compound & symmetry & system & theory & distance between Au and its nearest neighbor As in the 0 charge state [angstrom] & magnitude of the Au displacement from its lattice site for defect charge 0 [angstrom] & distance between Au and its nearest neighbor As in the -1 charge state [angstrom] & magnitude of the Au displacement from its lattice site for defect charge -1 [angstrom] & distance between Au and its nearest neighbor As in the -2 charge state [angstrom] & magnitude of the Au displacement from its lattice site for defect charge -2 [angstrom] \\
\hline
CuAu-ordered GaAlAs2 & P-4m2 & Au on Al's site, an ordered alloy & r2SCAN meta-GGA & 2.49 & 0.10 & 2.50 & 0.05 & 2.50 & 0.03 \\
zinc-blende GaAs & F-43m & Au on Ga's site & DD-RSH-CAM & 2.47 & 0.04 & 2.46 & 0.06 & 2.45 & 0.09 \\